formula, symmetry, method, remark, result
CsRbIn2Cl6, "Cm, monoclinic", AM05, doubtful, hole effective mass mh* harmonically averaged over directions 1.983 mₑ
CsKPbF6, "P3m1, trigonal", LDA, -, hole effective mass mh* harmonically averaged over directions 3.784 mₑ; highest Γ-point phonon frequency of the simulation cell 513.8 cm-1
Ag4Au2TaNbSe8, P-4m2, mTASK, -, hole effective mass mh* harmonically averaged over directions 0.615 mₑ
Li2PdH4, "I4/mmm, tetragonal", r²SCAN, -, hole effective mass mh* harmonically averaged over directions 1.409 mₑ
K3Ag3Sb2, "R-3m, rhombohedral", r2SCAN+SOC, -, hole effective mass mh* harmonically averaged over directions 0.586 mₑ
CsRbHgTe, F-43m, r²SCAN, -, hole effective mass mh* harmonically averaged over directions 0.980 mₑ; 50th-percentile optical transition energy 3.369 eV
LiSeAsS, "Pm, monoclinic", vdW-DF2, -, hole effective mass mh* harmonically averaged over directions 0.430 mₑ
MgZnGeSe4, "I-4, tetragonal", PBEsol, doubtful, hole effective mass mh* harmonically averaged over directions 0.664 mₑ
Rb4SeTe, "R-3m, rhombohedral", PBEsol, doubtful, hole effective mass mh* harmonically averaged over directions 2.345 mₑ
K2Li2PbO4, C2/m, PBEsol, doubtful, hole effective mass mh* harmonically averaged over directions 2.809 mₑ
BeGaAlSe4, "I-4, tetragonal", LDA, -, hole effective mass mh* harmonically averaged over directions 0.376 mₑ
Cs3RbPb4Br12, Pm, r²SCAN, -, hole effective mass mh* harmonically averaged over directions 1.547 mₑ; highest Γ-point phonon frequency of the simulation cell 148.8 cm-1; formation energy referenced to the Pnma phases of CsPbBr3 and RbPbBr3 0.148 meV per atom
BaAu2SiSe4, "I222, orthorhombic", PBEsol, -, hole effective mass mh* harmonically averaged over directions 0.321 mₑ; Voigt–Reuss–Hill shear modulus 9.65 GPa; Hill Young's modulus EH 26.40 GPa; Poisson's ratio from the Hill-averaged bulk and shear moduli 0.368; polycrystalline P-wave velocity 2.588 km/s; aggregate shear-wave velocity VS 1.183 km/s
CaMgSi, F-43m, LDA, -, hole effective mass mh* harmonically averaged over directions 1.135 mₑ
I3F, "Cmc21, orthorhombic", PBEsol+D3, -, hole effective mass mh* harmonically averaged over directions 1.314 mₑ
KBC, P63/mmc, r2SCAN+D3(BJ), -, hole effective mass mh* harmonically averaged over directions 0.534 mₑ
BaGa2H6, "R3m, rhombohedral", rVV10, doubtful, hole effective mass mh* harmonically averaged over directions 1.042 mₑ
Li2TlAsI6, R-3, optB88-vdW, -, hole effective mass mh* harmonically averaged over directions 0.435 mₑ; Voigt–Reuss–Hill shear modulus 7.25 GPa; Hill Young's modulus EH 18.50 GPa; single-crystal elastic constant C11 31.42 GPa; single-crystal elastic constant C12 10.52 GPa
CsMgAuTe2, "Cmme, orthorhombic", TASK, doubtful, hole effective mass mh* harmonically averaged over directions 0.853 mₑ
Zn6Ta3VO16, "Cm, monoclinic", AK13, doubtful, hole effective mass mh* harmonically averaged over directions 4.247 mₑ
MnHfF6, P-1, HSE06, doubtful, hole effective mass mh* harmonically averaged over directions 1.632 mₑ; highest Γ-point phonon frequency of the simulation cell 650.4 cm-1; maximum spin magnetic moment on a single atom 4.492 μ_B
La5NaS8, "I-4, tetragonal", PBEsol, doubtful, hole effective mass mh* harmonically averaged over directions 1.047 mₑ
Ca4CdTe5, "I4/mmm, tetragonal", optB88-vdW, -, hole effective mass mh* harmonically averaged over directions 0.399 mₑ
double perovskite Ca2LaTaO6, -, r²SCAN, -, hole effective mass mh* harmonically averaged over directions 3.144 mₑ